Computed values

According to MACE-MPA-0 (machine-learned potential), Cd on the Pd site in PdAu₇ (Fm-3m, No. 225) (1 in every 4 substituted) has a substitution energy of -0.2 eV.
At the PET-OMat-S (machine-learned potential) level, a substitutional Pd dopant in alpha-Ti (1 in every 36 substituted) shows a substitution energy of -0.8 eV.
At the r2SCAN+rVV10 level, In on the Zn site (site 1 of 3) in Ca₂PdZn₄Si₃ (P-4m2, No. 115) (1 in every 12 substituted) shows a substitution energy of 0.7 eV.
According to HSE06, Y on the Pd site in Pd₂In₃ (P-3m1, No. 164) (1 in every 18 substituted) has a substitution energy of 2.3 eV.
At the r2SCAN level, Ge on the Ga site (site 1 of 3) in La₂Rh₃PdGa₄ (C222, No. 21) (1 in every 12 substituted) (remark: doubtful: it includes the strain energy of another functional's geometry) shows a substitution energy of 0.0 eV.
At the r2SCAN level, Br on the S site (next to 2 Cr and 1 Sb) in CrSbS₃ (Pnma, No. 62) (1 in every 24 substituted) shows a substitution energy of 0.4 eV.
According to PBEsol+D3(BJ), Ge substituting for P (site 3 of 4) in In4P2AsSb (Cm) (1 in 8) (remark: doubtful: it includes the strain energy of another functional's geometry) has a substitution energy of 1.0 eV.
At the PET-OMat-S (machine-learned potential) level, Ni on the Pd site in BaPd₂Al₉ (P6/mmm, No. 191) (1 in every 4 substituted) shows a substitution energy of 0.1 eV.
According to HSE06, Sb on the Ir site in Y₂Ir₂O₇ (Fd-3m, No. 227) (1 in every 8 substituted) has a substitution energy of -3.4 eV.
At the rVV10 level, P substituting for S (site 3 of 3) in Hf2PtS6 (P-3m1) (1 in 24) shows a substitution energy of 2.6 eV.
At the SevenNet-0 (machine-learned potential) level, Li on the Ag site in AgAlS₂ (P3m1, No. 156) (1 in every 9 substituted) shows a substitution energy of -2.0 eV.
According to HSE06, Ti substituting for Nb in TaNb2W4Mo (Pmmm) (1 in 8) has a substitution energy of 0.3 eV.
At the PBEsol level, Eu on the Sr site in SrPtCu₄ (P-6m2, No. 187) (1 in every 6 substituted) shows a substitution energy of -0.5 eV.
At the WC level, Ag substituting for Na in RbNaS (P4/nmm) (1 in 8) (remark: doubtful: it includes the strain energy of another functional's geometry) shows a substitution energy of 1.5 eV.
According to HSE06, Pb on the Si site (4-fold site) in CaNiSi₂ (C2/c, No. 15) (1 in every 16 substituted) has a substitution energy of 1.6 eV.
According to PET-OMat-S (machine-learned potential), Fe on the Cu site (site 1 of 2) in enargite (Cu₃AsS₄) (1 in every 12 substituted) has a substitution energy of 0.2 eV.
At the r2SCAN+D3(BJ) level, Cl on the S site (site 4 of 5) in W₃MoS₅Te₃ (Pm, No. 6) (1 in every 10 substituted) shows a substitution energy of 1.2 eV.
At the PBEsol level, Sn on the Zn site in Cu₂ZnSiS₄ (Pmn2₁, No. 31) (1 in every 4 substituted) shows a substitution energy of 1.6 eV.
According to SevenNet-0 (machine-learned potential), O on the C site in Si₅C (Cmc2₁, No. 36) (1 in every 6 substituted) has a substitution energy of -3.0 eV.
At the HSE06 level, P on the Se site (next to 3 Cd and 1 Zn) in Cd₃Zn₅S₅Se₃ (Pm, No. 6) (1 in every 6 substituted) (remark: doubtful: it includes the strain energy of another functional's geometry) shows a substitution energy of 2.4 eV.
At the vdW-DF2 level, Ga substituting for Nb (12-fold site) in Nb5Te4 (I4/m) (1 in 25) (remark: doubtful: it includes the strain energy of another functional's geometry) shows a substitution energy of -3.7 eV.
At the LDA level, Sb on the Ti site in TiS (P6₃/mmc, No. 194) (1 in every 18 substituted) (remark: doubtful: it includes the strain energy of another functional's geometry) shows a substitution energy of 5.9 eV.
According to PBEsol, Fe on the Zn site in sanmartinite (ZnWO₄) (1 in every 4 substituted) has a substitution energy of 1.2 eV.
At the MACE-MPA-0 (machine-learned potential) level, Sb on the Se site in Ag₂HgSiS₂Se₂ (C2, No. 5) (1 in every 8 substituted) shows a substitution energy of 1.1 eV.